DFT results

According to r2SCAN meta-GGA, Pt6Sr2SbAs (Pmmn, orthorhombic) has an electric field gradient V_zz at Sr of 1.34 ×10²¹ V/m², a Sr quadrupolar asymmetry parameter η_Q of 0.79, an abs(C_Q) for Sr of 9.87 MHz, a highest-frequency Sr NQR line of 1.56 MHz, an electric field gradient V_zz at Sb of -8.53 ×10²¹ V/m² and a Sb quadrupolar asymmetry parameter η_Q of 0.56. At the r2SCAN meta-GGA level, SrPd4Sn6 (I-42m) shows an electric field gradient V_zz at Sr of 6.90 ×10²¹ V/m², a Sr quadrupolar asymmetry parameter η_Q of 0.00, an abs(C_Q) for Sr of 50.9 MHz, a highest-frequency Sr NQR line of 8.48 MHz, an electric field gradient V_zz at Pd of -1.70 ×10²¹ V/m² and a Pd quadrupolar asymmetry parameter η_Q of 0.21. At the r2SCAN meta-GGA level, Yb3SiO (Pnma) shows an electric field gradient V_zz at Si of 1.81 ×10²¹ V/m², a Si quadrupolar asymmetry parameter η_Q of 0.66, an electric field gradient V_zz at O of 0.26 ×10²¹ V/m², an O quadrupolar asymmetry parameter η_Q of 0.28, an abs(C_Q) for O of 0.162 MHz and a highest-frequency O NQR line of 0.048 MHz. At the r2SCAN+rVV10 level, KAcSnSe3 (P21/m) shows an electric field gradient V_zz at K of 1.00 ×10²¹ V/m², a K quadrupolar asymmetry parameter η_Q of 0.79, an abs(C_Q) for K of 1.46 MHz, a highest-frequency K NQR line of 0.805 MHz, an electric field gradient V_zz at Ac of 13.0 ×10²¹ V/m² and an Ac quadrupolar asymmetry parameter η_Q of 0.89. According to r2SCAN+rVV10, CsLa2CuTeSe3 (Cmcm) has an electric field gradient V_zz at Cs of 3.65 ×10²¹ V/m², a Cs quadrupolar asymmetry parameter η_Q of 0.57, an abs(C_Q) for Cs of 0.302 MHz, a highest-frequency Cs NQR line of 0.063 MHz, an electric field gradient V_zz at La of 2.36 ×10²¹ V/m² and a La quadrupolar asymmetry parameter η_Q of 0.74. At the r2SCAN meta-GGA level, Ga10PtSr2 (I4/mmm, tetragonal) shows an electric field gradient V_zz at Sr of 2.44 ×10²¹ V/m², a Sr quadrupolar asymmetry parameter η_Q of 0.00, an abs(C_Q) for Sr of 18.0 MHz and a highest-frequency Sr NQR line of 3.00 MHz. At the r2SCAN+rVV10 level, cesium hexachloroantimonate (C2/c, monoclinic) shows an electric field gradient V_zz at Cs of -1.54 ×10²¹ V/m², a Cs quadrupolar asymmetry parameter η_Q of 0.15, an abs(C_Q) for Cs of 0.128 MHz, a highest-frequency Cs NQR line of 0.027 MHz, an electric field gradient V_zz at Sb of -1.32 ×10²¹ V/m² and a Sb quadrupolar asymmetry parameter η_Q of 0.70. At the r2SCAN+rVV10 level, Tl4PoBr2 (I-42d, tetragonal) shows an electric field gradient V_zz at Tl of -12.1 ×10²¹ V/m², a Tl quadrupolar asymmetry parameter η_Q of 0.85, an electric field gradient V_zz at Po of -3.10 ×10²¹ V/m², a Po quadrupolar asymmetry parameter η_Q of 0.00, an electric field gradient V_zz at Br of 1.36 ×10²¹ V/m² and a Br quadrupolar asymmetry parameter η_Q of 0.31. At the r2SCAN+rVV10 level, NaCmTe2 (R-3m, rhombohedral) shows an electric field gradient V_zz at Na of -0.035 ×10²¹ V/m², a Na quadrupolar asymmetry parameter η_Q of 0.00, an abs(C_Q) for Na of 0.088 MHz, a highest-frequency Na NQR line of 0.044 MHz, an electric field gradient V_zz at Te of -0.27 ×10²¹ V/m² and a Te quadrupolar asymmetry parameter η_Q of 0.17. At the r2SCAN+rVV10 level, SbTeO3Cl (Pnma, orthorhombic) shows an electric field gradient V_zz at Sb of -34.6 ×10²¹ V/m², a Sb quadrupolar asymmetry parameter η_Q of 0.04, an abs(C_Q) for Sb of 455 MHz, a highest-frequency Sb NQR line of 136 MHz, an electric field gradient V_zz at Te of -48.4 ×10²¹ V/m² and a Te quadrupolar asymmetry parameter η_Q of 0.09. According to r2SCAN meta-GGA, Na2BaV2O7 (R32) has an electric field gradient V_zz at Na of 2.29 ×10²¹ V/m², a Na quadrupolar asymmetry parameter η_Q of 0.00, an abs(C_Q) for Na of 5.77 MHz, a highest-frequency Na NQR line of 2.88 MHz, an electric field gradient V_zz at Ba of -6.68 ×10²¹ V/m² and a Ba quadrupolar asymmetry parameter η_Q of 0.00. At the r2SCAN meta-GGA level, AuVNb (Fmm2, orthorhombic) shows an electric field gradient V_zz at Nb of 4.13 ×10²¹ V/m², a Nb quadrupolar asymmetry parameter η_Q of 0.23, an abs(C_Q) for Nb of 31.9 MHz, a highest-frequency Nb NQR line of 5.30 MHz, an electric field gradient V_zz at V of 1.62 ×10²¹ V/m² and a V quadrupolar asymmetry parameter η_Q of 0.56.